{"compound": "wurtzite aluminum nitride", "system": "Zn dopant on an Al site next to H at an interstitial site, charge +1, spin 1/2, about Cs symmetry, nucleus: N with 3 Al at 1.86 to 1.90 Å and 1 Zn at 1.89 Å, 3.35 Å from the atom with the most spin, mean of 2 alike", "method": "r²SCAN on HSE06 geometries", "¹⁴N nuclear quadrupole coupling constant [MHz]": 1.46, "local spin population from Voronoi analysis [electrons]": 0.115}
{"compound": "hydroxylated anatase TiO2(001), with 4.7 terminal OH per nm²", "system": "surface O atom (bonded to H and Ti, and to B of the adsorbate; donating an H bond to O; 0.1 Å below the adsorbate-free surface's top heavy atom) beside intact adsorbed BF3, coverage 0.78 per nm²", "method": "r²SCAN on r²SCAN+rVV10 geometries", "remark": "the real surface's full reconstruction is left out", "Bader atomic charge q(O) in the electronic ground state [e]": -1.37, "Bader atomic charge q(O) in the core-hole final state, hole charge counted [e]": -0.83}
{"compound": "bare (010) face of beta-Ga2O3", "system": "Si atom (in C4H12NSi; bonded to N and 2 C, and to O of the surface) of reacted SiMe2(NMe2)2 (split into C4H12NSi (on Ga and O) and C2H6N (on Ga)), adsorbed at a surface density of 0.73 × 10¹⁴ per cm²", "method": "HSE06 ΔSCF on r²SCAN+rVV10 geometries", "remark": "its lab check passed, but had no case like this; the surface is metastable, as it has a lower form; other products may be lower", "Si 2p3/2 BE (vs. E_vac of the adsorbate-free surface, one-point calibration to experiment) [eV]": 107.75}
{"compound": "Si(110) covered with hydrogen except at the reacting site", "system": "band of the symmetric Ge-H stretch of GeH3 bonded to Ge (one mode per cell) at the reacting site after the step Ge2H6(g) → Ge2H5* + H* (at two bonded surface atoms (bare Si and bare Si)), simulation cell of 1.3 nm²", "method": "GGA-PBEsol", "remark": "not checked against measurements; the product may have lower forms", "IR band intensity per simulation cell (electric field along the surface normal) [km/mol]": 41}
{"compound": "zinc-blende GaP", "space_group": "F-43m", "system": "vacancy of Ga next to interstitial H, charge 0, spin 1, about C3v symmetry, nucleus: P with 4 Ga at 2.36 to 2.38 Å, 3.91 Å from the atom with the most spin, mean of 6 alike", "method": "PBEsol on HSE06 geometries", "remark": "the isotropic part lacks core polarization; in a test radical the isotropic part was over 25% off the all-electron value", "isotropic hfcc a(³¹P) [MHz]": 12.3, "axial hyperfine parameter b of phosphorus-31 (with A∥ = a + 2b) [MHz]": 8.58}
{"compound": "Ce-doped antipolar orthorhombic Pbca Hf0.5Zr0.5O2 with 6.25% of the cation sites occupied by Ce", "system": "coherent with the (001) plane of the polar phase at +3% biaxial strain, in its own most stable orientation, one SQS supercell (Hf15Zr15Ce2O64)", "method": "GGA-PBEsol", "remark": "not checked against measurements", "film energy relative to the polar orthorhombic phase (Pca2_1) film [meV per formula unit]": -17.5}
{"compound": "alpha-Al2O3", "space_group": "R-3c", "system": "In on Al's site, net spin 1 μB at charge +1 and 0 μB at charge 0", "method": "DD-r²SCAN", "remark": "such values missed their lab check", "vertical emission energy for radiative capture of an electron by the defect in charge state +1 [eV]": 7.34, "vertical photoionization energy for hole emission from charge state +1 [eV]": 2.81}
{"compound": "amorphous gallium zinc oxide with an atomic Ga:Zn ratio of 1:5", "system": "O atom (bonded to 1 Ga and 2 Zn; to 1 Ga and 3 Zn without the defect; 3.16 Å from the defect) at an O vacancy (charge +2; the missing O was bonded to 1 Ga and 3 Zn; nearest metals Zn at 2.3 Å, Zn at 2.4 Å, Zn at 2.5 Å, Ga at 3.1 Å and Zn at 3.4 Å)", "method": "HSE06 on r²SCAN geometries", "remark": "such values missed their lab check; a learned potential made the glass; includes a lasting rearrangement of the glass; the sign means little, as η is near 1", "¹⁷O QCC (C_Q) [MHz]": -5.75}
{"compound": "H/Ge(110) at a coverage of one H on every top-layer Ge atom", "system": "etch step (*Ge)(*GeH)GeF2 + HCl(g) → (*GeH)GeClF2 + *GeH (HCl breaking the Ge-Ge back bond; once the site has reacted with 1 HF), in-plane cell area of 1.36 nm²", "method": "transition-state theory on r²SCAN+rVV10", "remark": "this method missed its lab check on barriers", "log₁₀ of the barrier-crossing rate (s⁻¹ per free site) from the gas phase at 25 °C and 1 Torr": -22.4, "log₁₀ of the barrier-crossing rate (s⁻¹ per free site) from the gas phase at 250 °C and 1 Torr": -11.5, "log₁₀ of the barrier-crossing rate (s⁻¹ per free site) from the gas phase at 600 °C and 1 Torr": -5.6, "log₁₀[k(25 °C)/s⁻¹] for reaction from the adsorbed complex": -17.3, "log₁₀[k(250 °C)/s⁻¹] for reaction from the adsorbed complex": -4.6, "log₁₀[k(600 °C)/s⁻¹] for reaction from the adsorbed complex": 2.1}
{"compound": "InAlP2", "space_group": "P-4m2", "system": "Ni on In's site", "method": "r²SCAN with HSE06 band edges", "remark": "a charge may not be stable; a further charge may be stable; this method missed its lab check", "most positive stable charge state [e]": 1}
{"compound": "NiCl2* → NiCl* + Cl* step on Ni-terminated δ-Ni2Si(100), indexed with b < a < c, at an O precoverage of 9.6 nm⁻²", "system": "A = 1.05 nm²", "method": "harmonic transition-state theory on rev-vdW-DF2", "remark": "this method missed its lab check on clean surfaces' barriers; the layer has a lower arrangement that the search missed; the barrier may be too high, as the path starts above the reactants' lowest state; the surface itself rearranges; the layer rearranges into a higher form than its reference, and a lower one may exist; may include a further rebuilding of the surface; the saddle is mainly another motion than the bond's breaking", "log10(reaction probability per collision from the gas) at 300 °C, site blocking by the layer ignored": 0.0}
{"compound": "SrF2", "space_group": "Fm-3m", "system": "fluorite-type structure, in shear on (001) along [110], other stresses relaxed", "method": "r²SCAN", "remark": "past the first instability in r2SCAN", "strain energy at 24.5% shear strain [meV/atom]": 89.7, "strain energy at 28% shear strain [meV/atom]": 112.1, "strain energy at 31.5% shear strain [meV/atom]": 134.0}
{"compound": "a 6-atom Sn cluster on Ru(0001), with a full layer of H in fcc hollows", "system": "unreacted with the surface", "method": "r²SCAN+rVV10", "remark": "this method missed its lab check; a larger cell may hold a lower, longer shape; rests on an intact structure that is metastable against reacting with the surface", "energy change on going from the flat-lying to the heaped or upright form [eV]": 0.64}
{"compound": "HZO (HfZrO4)", "space_group": "Pc", "system": "Ga dopant on a Hf site next to a Si dopant on a Hf site, polar orthorhombic phase, Hf and Zr in alternate (001) planes, charge 0, spin 1/2, about C1 symmetry, nucleus: Ga with 4 O at 1.89 to 1.96 Å, part of the defect, 2.89 Å from the atom with the most spin", "method": "PBEsol on HSE06 geometries", "remark": "a lower, rearranged state exists", "⁶⁹Ga nuclear quadrupole coupling eQV_zz/h [MHz]": 22.5, "local spin population from Voronoi analysis [electrons]": 0.000}
{"compound": "bare α-quartz SiO2(0001), closed by siloxane bridges", "system": "etch step (*O)3SiF + HF(g) + H2O(g) → (*O)2SiF2 + *OH + H2O(g) (HF breaking the Si-O back bond, with H2O as the proton's relay; once the site has reacted with 1 HF), 1.44 nm² cell", "method": "HSE06-D3(BJ)//r²SCAN+rVV10", "remark": "one edge is a state of the slab's back", "calculated electronic band gap of the thin slab prior to the step, with surface states included [eV]": 7.43, "E_HOMO (slab, before reaction, vs. vacuum) [eV]": -9.56, "LUMO level of the slab before the etch step (E_vac = 0) [eV]": -2.13, "calculated HOMO–LUMO gap of the thin slab after the step (including surface states, any gaseous product removed) [eV]": 7.37, "slab HOMO energy vs. vacuum after reaction, with any gas-phase product removed [eV]": -9.47, "E_LUMO of the reacted slab (E_vac = 0, any gas product removed) [eV]": -2.10}
{"compound": "silicon-doped Hf0.25Zr0.75O2 in the polar Pca2_1 phase, Si on 3.12% of cation sites", "system": "stress-free, one Zr24Hf7SiO64 SQS, monodomain, 1 = long axis, 3 = polarization direction with fluorite as the nonpolar reference", "method": "r²SCAN", "remark": "not checked against measurements", "elastic tensor component C44 [GPa]": 79, "elastic tensor component C55 [GPa]": 67, "elastic tensor component C66 [GPa]": 107}
{"compound": "Si(SiH3)F2-SiH3 + HO2⁻ reaction in water (Si–Si bond oxidation, silicon cluster model)", "system": "1 further explicit water, etchant at 1 mol/L, an alternative to the lowest path found, multistep oxidation", "method": "DLPNO-CCSD(T)/CBS//B3LYP-D4 plus ωB97M-V/SMD solvation", "remark": "this method missed its lab check; rough, as a constrained structure stands in for a saddle; with so few waters the barrier may be far off", "activation free energy at 25 °C (largest rise from the reactants or any earlier minimum) [kJ mol⁻¹]": 28.1}
{"compound": "Σ19 (116)[1-10] symmetric tilt grain boundary in fcc Rh", "method": "r²SCAN + Landauer transport", "remark": "this method missed its lab check", "specific resistance [fΩ m²]": 0.405}
{"compound": "otherwise clean GaAs(110) under +3.0% in-plane strain", "system": "reaction CH3* + H* → CH4(g) (recombinative desorption) at two bonded surface atoms (Ga-CH3 and As-H), surface supercell of 1.44 nm²", "method": "HSE06-D3(BJ)//r²SCAN+rVV10", "remark": "not checked against measurements", "ΔE to the non-interacting products (reaction energy) [eV]": -0.03, "reaction energy with products still adsorbed [eV]": -0.26, "desorption energy of the volatile product [eV]": 0.23}
{"compound": "Ga vacancy point defect near the junction of GaN(0001) and Al0.25Ga0.75N lattice-coherent with it in the plane", "system": "4.2 Å into the GaN from interface 2 (N-face (000-1) GaN against Al0.25Ga0.75N), site bonded to 4 N", "method": "HSE", "remark": "one site in one model; the defect moves or rebonds away from this site", "net spin moment of the cell at charge +3 [μB]": 0.00, "minimum N–N distance across the vacancy (q = +3) [angstrom]": 1.26}
{"compound": "an α-In2Se3-type monolayer of In2SSe2 (S-In-Se-In-Se from the bottom)", "system": "the polar form is the one with its fourfold metal below, uniform polarization reversal at fixed lattice, starting with the fourfold metal below and sixfold above, s is the path length over all atoms", "method": "r²SCAN+rVV10", "remark": "not checked against measurements", "E(s) − E(0) at s = 4.97 Å [meV per 5-atom cell]": 6.8}
{"compound": "bare Mo(110) substrate", "system": "ordered monolayer of C6H6O (R-OH → RO* + ½ H2, R = phenyl), molecules packed at 3.58 per nm², 1 to a cell", "method": "rev-vdW-DF2", "remark": "not checked against measurements", "bare-substrate work function [eV]": 4.85}
{"compound": "amorphous indium gallium oxide with an atomic In:Ga ratio of 1:5", "system": "O atom (bonded to 3 Ga; 2.71 Å from the defect) at interstitial H (charge +1; as a hydroxyl; nearest metals Ga at 2.5 Å, Ga at 2.6 Å, In at 2.8 Å, Ga at 2.8 Å and In at 2.9 Å)", "method": "HSE06 on r²SCAN geometries", "remark": "such values missed their lab check; a learned potential made the glass", "¹⁷O QCC (C_Q) [MHz]": 5.78}
{"compound": "amorphous indium gallium oxide with an atomic In:Ga ratio of 1:1", "system": "O atom (bonded to 2 In and 1 Ga; 3.24 Å from the defect) (the higher in coupling of 2 such) at an O vacancy (charge +2; the missing O was bonded to 1 In and 2 Ga; nearest metals In at 2.4 Å, Ga at 2.9 Å, In at 3.3 Å, Ga at 3.4 Å and Ga at 3.5 Å)", "method": "HSE06 on r²SCAN geometries", "remark": "such values missed their lab check; a learned potential made the glass; includes a lasting rearrangement of the glass", "¹⁷O QCC (C_Q) [MHz]": 6.05}
{"compound": "β-Si3N4", "space_group": "P63/m", "system": "C on Si's site next to Ti on Si's site, charge -1, spin 1/2, about Cs symmetry, nucleus: N with 1 C at 1.34 Å, 1 Si at 1.71 Å and 1 Ti at 1.99 Å, 1.99 Å from the atom with the most spin", "method": "HSE", "remark": "the sign means little, as η is near 1", "¹⁴N nuclear quadrupole coupling constant [MHz]": 3.23, "ηQ": 0.94}
{"compound": "clean NiSi(010) surface (indexed in Pnma with b as the shortest axis)", "system": "surface Ni atom (bonded to H and 5 Si, and to Si of the adsorbate; 0.1 Å above the adsorbate-free surface's top heavy atom) beside intact adsorbed SiH2(NHtBu)2, adsorbed at a surface density of 0.44 × 10¹⁴ per cm²", "method": "r²SCAN ΔSCF on r²SCAN+rVV10 geometries", "remark": "its lab check passed, but had no case like this; the thin slab distorts; the surface is metastable, as it has a lower form; its calibration, in a metal, may not carry over", "binding energy of the Ni 2p3/2 photoemission line (zero at the Fermi level, calibrated using one measured line) [eV]": 853.46}
{"compound": "amorphous In-Ga-Zn oxide (In:Ga:Zn = 3:2:1)", "system": "O atom (bonded to 2 In and 1 Ga at 1.86 to 2.13 Å), defect-free, quenched sample 7", "method": "r²SCAN", "remark": "such values missed their lab check; a learned potential made the glass", "¹⁷O QCC (C_Q) [MHz]": 5.59, "asymmetry parameter η of the electric field gradient tensor": 0.33}
{"compound": "vanadium nitride (VN)", "space_group": "P-6m2", "system": "vacancy-assisted Bi migration, V-site substitutional–vacancy pair, vacancy also on the V site", "method": "r²SCAN", "remark": "a structure wasn't relaxed in its final electronic state", "QTAIM charge of Bi in the ground-state configuration [e]": 1.41, "m_Bi, lowest-energy state [μB]": 0, "relaxation volume in the lowest-energy state [Å^3]": 10.6, "minimum Bi-N distance in the ground state [angstrom]": 2.18, "minimum Bi-V distance in the ground state [angstrom]": 2.80}
{"compound": "an Al vacancy near the interface of Si3N4 on the polar faces of Al0.25Ga0.75N", "system": "3.2 Å into the Al0.25Ga0.75N from interface 1, the metal face, (0001), of Al0.25Ga0.75N against Si3N4, at a site bonded to 4 N, Fermi level at the VBM of Al0.25Ga0.75N, against fcc Al", "method": "HSE", "remark": "one site in one model; a broken-symmetry spin state; a hybrid's energy for a metal is a doubtful reference; not checked against measurements", "formation energy of the +1 charge state [eV]": 8.45}
{"compound": "4H-SiC", "space_group": "P63mc", "system": "B on Si's site next to C on Si's site, 4H polytype, charge 0, spin 1/2, on the quasi-cubic site of Si and the quasi-cubic site of Si, about C1 symmetry, nucleus: C with 4 C at 1.57 to 1.67 Å, part of the defect, 1.57 Å from the atom with the most spin", "method": "r²SCAN on HSE06 geometries", "local spin population from Voronoi analysis [electrons]": -0.012}
{"compound": "gaseous MnEt(CO)4", "system": "name: tetracarbonyl(ethyl)manganese", "method": "PBE0-D3(BJ)//ωB97X-D3(BJ)", "remark": "not checked against measurements", "adiabatic electron affinity including structural rearrangement of the anion [eV]": 1.59, "vertical detachment energy of the rearranged negative ion [eV]": 2.48}
{"compound": "O vacancy plus Cl close to the interface between orthorhombic-phase Hf0.5Zr0.5O2(100) and amorphous Al2O3", "system": "0.0 Å deep in a-Al2O3, measured from interface 1", "method": "HSE", "remark": "one site in one model; involves a charge at which the stack's own anions bond to each other; this method missed its lab check", "Et − EV (+3/+2, o-Hf0.5Zr0.5O2) [eV]": 0.59}